| Compound | Symmetry | Theory | Remark | Result |
|---|---|---|---|---|
| P42/nmc HfO2(001) on Pmc21 ScAlN2(010) [wurtzite (10-10)] | - | r2SCAN+rVV10 with HSE06 band edges | - | valence band lineup (film measured from the substrate) -2.46 eV; conduction band lineup (film measured from the substrate) -0.363 eV |
| P63/mmc Ti(10-10) on R-3c Al2O3(01-12), fit 2 | - | r2SCAN+rVV10 with HSE06 band edges | this method failed a lab check: a barrier's change between two metals on one substrate | Ec − EF at the interface 3.42 eV; EF − Ev at the interface 4.77 eV |
| Ga0.625In0.375As/Al0.6875In0.3125P heterojunction, strained to In0.25Ga0.75As (001) | - | HSE06 + spin-orbit coupling | - | conduction band lineup (second layer measured from the first layer) 0.400 eV; valence band lineup (first layer measured from the second layer) 0.708 eV; theoretical band gap of the first layer 0.770 eV; theoretical band gap of the second layer 1.88 eV |
| CaZr0.5Ge0.5O3/Ba0.5Sr0.5TiO3 on CaZr0.5Ge0.5O3(001) | - | a dielectric-dependent hybrid + spin-orbit coupling | this method failed a lab check: barrier for electrons | conduction band lineup (second layer measured from the first layer) -2.47 eV |
| film of Li2Se(110) on AlInN2(100) [wurtzite (11-20)] | - | r2SCAN+rVV10 with HSE06 band edges | - | valence band lineup (film measured from the substrate) 0.144 eV; conduction band lineup (film measured from the substrate) 1.31 eV |
| β-Ga1.5Al0.5O3/β-Ga0.5Al1.5O3 heterojunction, strained to β-Ga1.5Al0.5O3 (010) | - | a dielectric-dependent hybrid + spin-orbit coupling | - | conduction band lineup (second layer measured from the first layer) 1.01 eV; theoretical band gap of the first layer 5.58 eV; theoretical band gap of the second layer 6.78 eV |
| Pt2Si(100)/monoclinic HfO2(111) | - | r2SCAN+rVV10 | - | shortest interatomic distance across the interface 1.71 angstrom; interface dipole (ID) 0.905 eV |
| orthorhombic PbGe15O32 | Cmmm, No. 65 | DFT (r2SCAN) | - | shear elastic modulus 136 GPa; modulus of elasticity 343 GPa |